Pd diffusion along the (10-12)[1-210] symmetric tilt grain boundary in hcp Ru by RPBE (remark: the same calculation in r2SCAN missed its lab check) -> energy of the substitutional Pd above the most stable state of Pd there 0.00 eV, energy of the pair of substitutional Pd and a vacancy on Ru sites above the most stable state of Pd there 1.16 eV
amorphous Si3N4 with 4.3 NH2 and 4.3 NH per nm², etch step (*N)2(*NH)SiF + H2O(g) → (*N)2SiF(OH)···*NH2 (H2O adding across the Si-N back bond (to *NH)), at the Si that starts bonded to F at 1.61, N at 1.70, N at 1.78 and N at 1.82 Å, 1.16 nm² cell by transition-state theory on rev-vdW-DF2//r²SCAN+rVV10 (remark: r2SCAN+rVV10 missed its lab check on barriers; its edge-sharing tetrahedra may be unusually reactive; one patch of a glass that a learned potential made; one site of one small amorphous model; the surface is metastable, as it has a lower form) -> log10 of the rate of crossing the barrier in s⁻¹ (from the gas at 1 Torr, per free site, 25 °C) -24.1, log10 of the rate of crossing the barrier in s⁻¹ (from the gas at 1 Torr, per free site, 250 °C) -13.0, log10 of the rate of crossing the barrier in s⁻¹ (from the gas at 1 Torr, per free site, 600 °C) -7.0, log10 of the rate constant of crossing the barrier in s⁻¹ (from the adsorbed state, 25 °C) -23.1, log10 of the rate constant of crossing the barrier in s⁻¹ (from the adsorbed state, 250 °C) -7.9, log10 of the rate constant of crossing the barrier in s⁻¹ (from the adsorbed state, 600 °C) 0.2